r2SCAN predicts that CrIrNiTa (Pmmm) (remark: doubtful) has a minimum optical phonon frequency ω_min at the Γ point (imaginary modes negative) of 136.2 cm^-1. evGW@r2SCAN gives BrHMnO (Cmc2_1) a theoretical bandgap energy of 5.10 eV.